Calculated properties

Compound & Space group & Theory & Energy spacing of the two uppermost valence bands [eV] \\
\hline
RbV2O4(IO3)3 & Ima2, no. 46 & r2SCAN & 0.00 \\
Nb3O7F & Pnma, no. 62 & r2SCAN & 0.00 \\
K3InW2O9 & P-3m1, no. 164 & r2SCAN & 0.00 \\
Ag2CO3 & C2/c & r2SCAN & 0.00 \\
C11H14ClNO & P-1, no. 2 & r2SCAN+rVV10 & 0.02 \\
ZrGeTe3 & Pnma, no. 62 & r2SCAN+rVV10 & 0.00 \\
DyHoGeCl2 & P3m1, no. 156 & r2SCAN+rVV10 & 0.00 \\
CuTcO4 & Cmcm, no. 63 & r2SCAN & 0.70 \\
NaZn3F7 & C2/c, no. 15 & r2SCAN & 0.32 \\
RbCaRhCl6 & P312, no. 149 & r2SCAN+rVV10 & 0.01 \\
Cs4La3ErS8 & R-3m, no. 166 & r2SCAN+rVV10 & 0.00 \\
CaTiSi2O7 & C2, no. 5 & r2SCAN & 0.29 \\
Li3Pm2SmS6 & C2/m, no. 12 & r2SCAN & 0.15 \\
KCuHfS3 & Cmcm, no. 63 & r2SCAN & 0.30 \\
Ag2ZnSiTe4 & I-42m, no. 121 & r2SCAN+rVV10 & 0.00 \\
Ba2Cu2HfS5 & C2/m, no. 12 & r2SCAN & 0.09 \\
Rb2ThO3 & C2/m & r2SCAN & 0.01 \\
AcAuSbH & P3m1, no. 156 & r2SCAN & 0.00 \\
BaSrYNbO6 & F-43m & r2SCAN & 0.00 \\
C16H11BrCl2O2 & P-1, no. 2 & r2SCAN+rVV10 & 0.16 \\
TlScIn2Br6 & R-3, no. 148 & r2SCAN+rVV10 & 0.03 \\
Sc3O2F5 & Pnma, no. 62 & r2SCAN & 0.00 \\
Li4CaBi2 & R-3m, no. 166 & r2SCAN & 0.00 \\
Sr2CaIn2As4 & C2/m, no. 12 & r2SCAN+rVV10 & 0.66 \\